Ca2NBr [R-3m], (11-20) surface, 7.3 Å film by HSE06@PBE => electron affinity 1.68 eV
monoclinic FrRbO4 [C2/m, monoclinic] by MS0 => electronic density of states near the Fermi level (within about 0.2 eV) 2.007 states/eV per atom